DFT results

Crystal, Symmetry, Functional, Net moment [μB/atom]
Ti4InC3, P63/mmc, r2SCAN, 0.0